Calculated properties

When NiPt4V5 (P4/mmm, tetragonal) is calculated with DFT (PBEsol), the bulk modulus B0 is 261 GPa.

When Os3ZrB2 (P6/mmm, hexagonal) is calculated with MACE-MPA-0 (machine-learned potential), the bulk modulus B0 is 263 GPa.

When Ga5Zn3 (R-3m, rhombohedral) is calculated with MACE-MPA-0 (machine-learned potential), the bulk modulus B0 is 51 GPa.

When Al2Pt2MgCa (P-3m1, trigonal) is calculated with MACE-MPA-0 (machine-learned potential), the bulk modulus B0 is 66 GPa.

When Cd4S3Se (Pmmm, orthorhombic) is calculated with r2SCAN meta-GGA, the bulk modulus B0 is 80 GPa.

When YScSe2 (Cm) is calculated with DFT (PBEsol), the bulk modulus B0 is 88 GPa.

When Zr3TiPd12 (P-3m1) is calculated with EAM (force field), the bulk modulus B0 is 155 GPa.

We ran DFT (PBEsol) on MnInScSe3 (Cmcm, orthorhombic) (remark: not the ground state) and found that its bulk modulus B0 is 31 GPa.

When In5P2As3 (I-4m2) is calculated with PET-OMat-S+D3(BJ) (machine-learned potential), the bulk modulus B0 is 57 GPa.

When Al2Ag3NiTi6 (I4mm, tetragonal) is calculated with EAM (force field), the bulk modulus B0 is 94 GPa.

When ZnCaBa (I4mm, tetragonal) is calculated with DFT-LDA, the bulk modulus B0 is 28 GPa.

We ran MACE-MPA-0 (machine-learned potential) on HfZrMn3Ge4 (Fmm2) and found that its bulk modulus B0 is 118 GPa.

We ran r2SCAN meta-GGA on Hf2TiRu4Al (Pmmm) and found that its bulk modulus B0 is 217 GPa.

When Ga3FeMg2 (P63/mmc, hexagonal) is calculated with MACE-MPA-0 (machine-learned potential), the bulk modulus B0 is 65 GPa.

When MnCo4AgTe5Se3 (Cm, monoclinic) is calculated with MACE-MPA-0 (machine-learned potential), the bulk modulus B0 is 70 GPa.

When Ag2Cu2Al (P3m1) is calculated with PET-MAD-S 1.6 (machine-learned potential), the bulk modulus B0 is 107 GPa.